{"formula": "ZrSi2", "sg": "Cmcm", "experiment": "formation enthalpy -159 kJ/mol (C49, 298 K)", "xc": "SevenNet-l3i5 (machine-learned potential)", "formation energy [eV per atom]": -0.65}